Computed values

Ga4Ba3 (#71), element: Ga | r2SCAN | principal EFG component Vzz at Ga: -4.64 10²¹ V/m² | ηQ(Ga): 0.07 | CQ(⁶⁹Ga): 19.19 MHz | ⁶⁹Ga NQR frequency: 9.60 MHz